First-principles data

Al4 Hf1 Na1 (Pm) by DFT-PBEsol → average nearest-neighbor distance at the 14-coordinate Hf site 3.142 Å